Simulation summary

| compound | symmetry | case | method | longest distance from Hf to its first shell of neighbours [Å] | strain normal to the (001) plane [%] |
|---|---|---|---|---|---|
| ordered Ti0.5Hf0.5WSi2 | Pmm2, orthorhombic | under biaxial strain of -1.2% in the (001) plane | DFT (LDA) | 2.979 | 1.340 |